We ran DFT-r2SCAN on the (310) surface of Hf4ZrN4 (I4/m) and found that its surface formation energy is 1.69 J/m².

We ran DFT-r2SCAN on the monoclinic YTa3O9 (101) surface (P21/m) (remark: may be polar) and found that its surface formation energy is 2.01 J/m².

We ran DFT-r2SCAN on the cubic Cs12K3Au4 (110) surface (Im-3m) and found that its surface formation energy is 0.11 J/m².

When the hexagonal Zn(OH)Cl (10-10) surface (P63mc) is calculated with r2SCAN+rVV10 (remark: may be polar), the surface formation energy is 1.34 J/m².